Calculated properties

With r²SCAN, we obtain for tetragonal KNaIn2Te4 in I422 a net magnetic moment of 0.00 μB per atom.
With PBE, we obtain for SnF4 in F222 a formation energy of -2.33 eV per atom. Measurements on SnF4 (I4/mmm) find a formation enthalpy of -1188 kJ/mol (298.15 K).